Q: What does BLYP give for rock-salt niobium carbide?
A: The magnetic moment per atom is 0.00 μB per atom.